r²SCAN+rVV10 run on a free-standing (-111) film of 6 cation layers cut from monoclinic (P21/c) ZrO2, with 2 H2O taken up on each face, doped with 1 Si for Zr per 44 Å² cell, dopants in the middle layers (remark: not checked against measurements) finished: average ECN of Si = 4.0, avg. bond length (Si) = 1.668 angstrom, mean net atomic charge of Si from Bader analysis = 3.19 e, average change in bond vectors far from the dopants = 0.06 angstrom